First-principles data

Task: estimate the DFT-LDA result for W3Ge2Si4 [C2/m].
Answer: a-axis lattice constant 7.903 Å, cell length b 4.563 Å, length of lattice vector c 7.905 Å, density 10.88 g cm⁻³, average nearest-neighbor distance 2.594 Å and lattice angle β of the conventional cell 120.0 degrees

Task: estimate the rSCAN result for the (100) surface of GaAl4As5 [Imm2] (8.0 Å film).
Answer: IP 5.62 eV